Calculated properties

thermal ALD of Rh on Rh(111) from Rh(EtCp)(cod), then H2O2, doses: 10 Pa for 2 s then 100 Pa for 10 s, with 5 s purges, cod: 1,5-cyclooctadiene; a mean-field microkinetic model on optB88-vdW//rev-vdW-DF2 (worse than guessing on published processes) (remark: this model missed its lab check; the model has no sink for the precursor's carbon, so any that stays limits growth; self-limited growth); net growth per cycle (GPC) of Rh at 300 °C: 1.3 atoms/nm²; net growth per cycle (GPC) of Rh at 400 °C: 1.5 atoms/nm²